Calculated properties

r2SCAN meta-GGA run on CsRbK2Cl4 (P2/m), neutral vacancy on the rubidium sublattice, 32-atom cell, from the pure elements finished: energy of formation = 5.64 eV
PET-MAD-S 1.6 (machine-learned potential) run on Cd2Sn2BiSb3 (C2) finished: formation enthalpy = -0.06 eV per atom
HSE06 hybrid DFT run on Cs4KCuO2Se (P4/mmm), I substituting for Se, 1 in 4 finished: calculated width of the largest electronic gap close to EF = 1.485 eV, max. atomic spin moment ms = 0.039 Bohr magnetons
optB88-vdW run on O1-NiO2, ruthenium on the nickel site, 1 in 9 finished: net spin magnetic moment per cell = 2 Bohr magnetons, max. atomic spin moment ms = 1.299 Bohr magnetons
WC run on CaCu4Zn4 (I4/m), (101) face, 7.6 Å film (remark: doubtful: it includes the strain energy of another functional's geometry) finished: surface energy σ = 1.23 J m-2
HSE06 hybrid DFT run on KAcCl4 (P4/mmm), Na substituting for K, 12.5% Na finished: calculated width of the largest electronic gap close to EF = 5.837 eV, calculated energy gap between occupied and unoccupied states = 5.837 eV
r2SCAN meta-GGA run on BeZnS2 (I-42d), neutral vacancy on the sulfur sublattice, 32-atom cell finished: mean radial shift ⟨Δr⟩ of the defect's first neighbours (negative if inward) = -0.088 Å, largest displacement of a host atom = 0.599 Å
SevenNet-0 (machine-learned potential) run on K2AgVCl6 (P-3m1), (10-10) face, 11.9 Å film finished: surface energy σ = 0.07 J m-2